First-principles data

r2SCAN+rVV10 gives I4/mmm In(001) on Pnma Cd2GeAs4(001) (remark: this method failed a lab check: work of separation) a work of separation (WoS) of 0.670 J/m². r2SCAN+rVV10 predicts that a cubic BaF2(111)/trigonal Mg3Sb2(0001) stack has a work of separation (WoS) of 1.16 J/m², a shortest interatomic distance across the interface of 1.98 Å and an interface dipole (ID) of -1.86 eV. r2SCAN+rVV10 gives a cubic Al(110)/orthorhombic Li3PO4(100) stack (remark: this method failed a lab check: work of separation) a work of separation (WoS) of 0.470 J/m². r2SCAN+rVV10 predicts that Pm-3m SrMg(110) on Fd-3m ZnGa2O4(110) (remark: this method failed a lab check: work of separation) has a work of separation (WoS) of 2.63 J/m². r2SCAN+rVV10 predicts that a tetragonal SnF4(001)/hexagonal MoSe2(0001) stack has a work of separation (WoS) of 0.239 J/m², a shortest interatomic distance across the interface of 3.09 Å and an interface dipole (ID) of 1.70 eV. r2SCAN+rVV10 gives a cubic CaF2(110)/tetragonal LaOBr(001) stack a work of separation (WoS) of 0.216 J/m², a shortest interatomic distance across the interface of 3.12 Å and an interface dipole (ID) of -0.0162 eV. r2SCAN+rVV10 predicts that a W(110) [Im-3m]/cubic TiW(110) [bcc (110)] stack, coincidence cell 4 has a work of separation (WoS) of 6.18 J/m², a shortest interatomic distance across the interface of 2.68 Å and a contact potential difference (CPD) of 0.347 eV. r2SCAN+rVV10 gives a trigonal SnS2(0001)/hexagonal YCuO2(11-20) stack a work of separation (WoS) of 0.560 J/m², a shortest interatomic distance across the interface of 2.83 Å and an interface dipole (ID) of 1.45 eV. r2SCAN+rVV10 predicts that Fm-3m NaBr(100) on Pbca PdSe2(001) has a work of separation (WoS) of 0.323 J/m², a shortest interatomic distance across the interface of 3.09 Å and an interface dipole (ID) of -0.164 eV. r2SCAN+rVV10 gives P21/m Ir4Si5(001) on P63mc GaN(10-10) (remark: this method failed a lab check: work of separation) a work of separation (WoS) of 2.87 J/m². r2SCAN+rVV10 predicts that Im-3m Ta(110) on Pm-3m ScPt3(110) has a work of separation (WoS) of 5.38 J/m², a shortest interatomic distance across the interface of 2.57 Å and a contact potential difference (CPD) of 0.175 eV. r2SCAN+rVV10 predicts that the polar orthorhombic hafnia-type HfO2(210)/Ir(111) interface (remark: this method failed a lab check: a work of adhesion's change between two substrates) has an interfacial cleavage energy of 1.51 J/m², a work of adhesion W_ad (at most 2γ_metal) of 1.51 J/m² and an equilibrium contact angle of 119 deg. r2SCAN+rVV10 predicts that a rhombohedral CdCl2(0001)/tetragonal Ga2Te5(121) stack, coincidence cell 2 has a work of separation (WoS) of 0.191 J/m², a shortest interatomic distance across the interface of 3.57 Å and an interface dipole (ID) of -0.0563 eV. r2SCAN+rVV10 predicts that Fm-3m AgCl(100) on C2/c Bi2Se3O10(110), fit 2 has a work of separation (WoS) of 0.314 J/m², a shortest interatomic distance across the interface of 2.38 Å and an interface dipole (ID) of 0.369 eV. r2SCAN+rVV10 predicts that a rhombohedral Bi(01-12)/tetragonal Ni3P(101) stack has a work of separation (WoS) of 1.81 J/m², a shortest interatomic distance across the interface of 2.65 Å and a contact potential difference (CPD) of -0.973 eV. r2SCAN+rVV10 predicts that an orthorhombic PtSi(101)/cubic SiGe(110) stack (remark: this method failed a lab check: work of separation) has a work of separation (WoS) of 2.42 J/m².